Calculated properties

| Compound | Symmetry | Case | Method | Result |
|---|---|---|---|---|
| HfO4Sn | P4/mmm, #123 | - | AM05 | computed lowest direct band-gap energy E_dir 0.946 eV |
| aluminum orthoniobate | Pnc2, #30 | -1.5% biaxial strain in the (100) plane | PBEsol | atomic volume 9.9 Å^3/atom |